Simulation summary

Formula  Case  Functional  Remark  Result
non-crystalline In–Ga–Zn oxide with [In]:[Ga]:[Zn] = 5:1:6  Zn atom (neighbours O at 1.98, 2.07, 2.08 and 2.15 Å; H at 1.75 Å; nearest metal In at 2.97 Å; 1.75 Å from the defect) at an O vacancy holding two H (charge 0; as two H on metals; the missing O was bonded to 2 In and 1 Ga; nearest metals Ga at 1.8 Å, In at 2.1 Å, Zn at 3.0 Å, In at 3.2 Å and Zn at 3.4 Å)  r²SCAN  such values missed their lab check; a learned potential made the glass; includes a lasting rearrangement of the glass  ⁶⁷Zn NMR quadrupolar coupling parameter C_Q -5.2 MHz; electric-field-gradient (EFG) asymmetry η 0.80
amorphous InGaZnO4 (a-InGaZnO4)  Zn atom (bonded to 4 O; 3.17 Å from the defect) at interstitial H (charge -1; as a hydroxyl; nearest metals Zn at 2.3 Å, Zn at 2.5 Å, Ga at 2.6 Å, Zn at 2.6 Å and Ga at 2.7 Å)  HSE06 on r2SCAN geometries  such values missed their lab check; a learned potential made the glass; metals trap two of the electrons, and in HSE06 such forms are almost never as stable as charge +1  ⁶⁷Zn NMR quadrupolar coupling parameter C_Q 22.3 MHz
amorphous indium zinc oxide with an atomic In:Zn ratio of 1:5  Zn atom (neighbours O at 1.93, 1.94, 2.00 and 2.05 Å; nearest metal Zn at 2.85 Å; 2.49 Å from the defect) at interstitial H (charge +1; as a hydroxyl; nearest metals Zn at 2.5 Å, Zn at 2.5 Å, Zn at 2.6 Å, Zn at 2.7 Å and Zn at 2.8 Å)  LAK on r2SCAN geometries  such values missed their lab check; a learned potential made the glass; includes a lasting rearrangement of the glass; the sign means little, as η is near 1  ⁶⁷Zn NMR quadrupolar coupling parameter C_Q 14.7 MHz; electric-field-gradient (EFG) asymmetry η 0.92
non-crystalline In–Ga–Zn oxide with [In]:[Ga]:[Zn] = 1:3:6  Zn atom (bonded to 4 O; 2.37 Å from the defect) at an O vacancy holding one H (charge -1; as H on metal; the missing O was bonded to 1 In, 2 Ga and 1 Zn; nearest metals Ga at 1.7 Å, Ga at 1.7 Å, Zn at 1.9 Å, In at 2.6 Å and Ga at 3.2 Å)  HSE06 on r2SCAN geometries  such values missed their lab check; a learned potential made the glass; metals trap two of the electrons, and in HSE06 such forms are almost never as stable as charge +1  ⁶⁷Zn NMR quadrupolar coupling parameter C_Q 37.0 MHz